Task: estimate the DFT-r2SCAN result for Ag2Zn2AlGaTe6 (space group P1, triclinic) (at a pressure of 6 GPa) (remark: without LO-TO splitting).
Answer: highest phonon wavenumber at q = 0 (without LO–TO splitting) 364 cm^-1

Task: estimate the DFT-PBEsol result for scandium(III) selenide (Sc2Se3) (space group R-3c, rhombohedral).
Answer: Debye temperature Θ_D from the average sound velocity 294.7 K

Q: What does DFT-r2SCAN give for GeS2 (space group Pna21)?
A: The one-third of the trace of the high-frequency dielectric tensor is 5.467 and the direction-averaged n(0) is 2.338.
Experimentally, GeS2 (amorphous) has a refractive index of 2.2 (at 589 nm).

Q: What does PET-OMat-S (machine-learned potential) give for CdPbP2 (space group I-42d, tetragonal) (remark: without LO-TO splitting)?
A: The highest phonon wavenumber at q = 0 (without LO–TO splitting) is 289 cm^-1.

Q: What does DFT-HSE06 give for YHf2N3 (space group P-3m1, trigonal) (under uniaxial strain of -1% in the [0001] direction)?
A: The average volume per atom is 12.3 Å3/atom.

Q: What does DFT-HSE06 give for Rh2O3(II)-type gallium oxide (under uniaxial strain of +2% in the [001] direction)?
A: The theoretical lowest direct band-gap energy E_dir is 4.317 eV, the E_strained − E_unstrained is 3.250 meV atom⁻¹ and the σ (uniaxial, tension positive) is 5.431 GPa.
When unstrained Ga2O3 (β, C2/m) is measured, the smallest direct gap is 4.9 eV (ARPES).

Q: What does DFT-r2SCAN give for MgBi2HfO6 (space group R3, rhombohedral)?
A: The average volume per atom is 13.6 Å3/atom.

Task: estimate the DFT-r2SCAN result for NbPt2 (space group Immm, orthorhombic) (+3% [100]/[001] shear strain).
Answer: mean NN distance 2.785 angstrom, shortest Nb–X distance (X in the first shell) 2.785 angstrom and longest Nb bond length in the first coordination shell 2.860 angstrom

Q: What does DFT-PBEsol give for Hf2Si (space group I4/mcm) (+2.4% biaxial strain in the (001) plane)?
A: The average volume per atom is 18.8 Å3/atom.

Q: What does DFT-r2SCAN give for PbSi3 (space group P-6m2, hexagonal) (remark: without LO-TO splitting)?
A: The highest phonon wavenumber at q = 0 (without LO–TO splitting) is 453 cm^-1.

Q: What does PET-OMat-S (machine-learned potential) give for Fe5Ge (space group P-3m1, trigonal)?
A: The single-crystal elastic constant C44 is 57.57 GPa, the Poisson's ratio (Voigt–Reuss–Hill average) is 0.297, the v_L (polycrystal) is 5.213 km s⁻¹, the polycrystalline transverse sound velocity is 2.803 km s⁻¹ and the Debye temperature Θ_D from the average sound velocity is 410.5 K.

Task: estimate the PBEsol+DMFT result for Ba2CoGe (space group Cm, monoclinic).
Answer: theoretical VBM–CBM gap 0.00 eV

Task: estimate the LDA (VWN) result for Rh3NiGa2 (space group P-3m1, trigonal) (+2.25% [0001]/[11-20] shear strain).
Answer: near-Fermi-level density of states (DOS, window half-width ≈ 0.2 eV) 1.093 states/eV per atom and maximum local spin moment 0.000 Bohr magnetons

Q: What does vdW-DF give for SbInSe3 (space group R3c, rhombohedral)?
A: The lowest zone-centre optic mode frequency (negative when imaginary) is 23.35 cm^-1.

Q: What does DFT-PBEsol give for Mg2Sc2MoWO8 (space group C2/m) (remark: not the ground state)?
A: The maximum local spin moment is 0.962 Bohr magnetons.

Q: What does DFT-PBEsol give for YPdGa2Al4 (space group P4/mmm, tetragonal)?
A: The near-Fermi-level density of states (DOS, window half-width ≈ 0.2 eV) is 0.190 states/eV per atom.